Calculated properties

DFT (r2SCAN) predicts that Y₃Ti₅N₈ (R-3m) has a calculated band gap of 0.00 eV.